ordered AlSe0.5S0.5 [P3m1, no. 156], 2D slab, 1 layer / LDA / ionization potential (IP) 6.24 eV
fct PtCo(101), 8.7 Å film / MACE-MPA-0 (machine-learned potential) / surface energy 1.82 J m⁻²
Zr6ScMgSi8 [C2, no. 5] / WC / volume 17.5 A^3/atom
gamma-CuI(110) [F-43m, no. 216], 14.8 Å film / PBE (remark: doubtful: it includes the strain energy of another functional's geometry) / surface energy 0.12 J m⁻²
MoReS4 [Pm], sheet, 1 layer / PBE+D3(BJ) / energy of cleavage 0.58 J m⁻²
ZnCuS2(010) [Pmc2_1, no. 26], 13.0 Å film / PBE / surface energy 0.39 J m⁻²
rock-salt ZrN [Fm-3m], (001) surface, 6.8 Å film / rev-vdW-DF2 / average DOS within approximately ±0.2 eV of the Fermi level 0.374 states/eV per atom
TiSi(010) [Cmmm, no. 65], 18.8 Å film / AM05 (remark: doubtful: it includes the strain energy of another functional's geometry) / surface energy 1.42 J m⁻²